DFT results

Sr₃Pd₂As₄ (C2/m) was studied in r2SCAN meta-GGA, where its imaginary dielectric function ε_2 (interband only) at 3 eV equals 9.7 and its imaginary dielectric function ε_2 (interband only) at 5 eV equals 5.6.